First-principles data

r²SCAN gives a Si vacancy with added 2 H near the interface of nitrided SiO2 on 4H-SiC(11-20) (2.2 Å into the 4H-SiC from interface 1) (remark: one site in one model; the defect moves or rebonds away from this site; includes a wider rearrangement of the stack; a broken-symmetry spin state; the same calculation in HSE06 missed its lab check) a transition level above valence band of 4H-SiC (+2/0) of 0.21 eV.